Computed values

3C-SiC (space group F-43m), Sn on C's site, charge +3, 3 unpaired electrons, no free-carrier scattering, 1e20 defects/cm³, 300 K, relaxation-time approximation
functional: r²SCAN + T-matrix and Boltzmann transport
remark: this method missed its lab check on dopants that give free carriers; the defect's scattering is probably a little low; leaves out scattering by the defect's spin or reorientation; may not be converged in the phonon mesh
frequency below which phonons contribute 50% of κL: 3.8 THz
Λph at 50% cumulative κph: 290 nm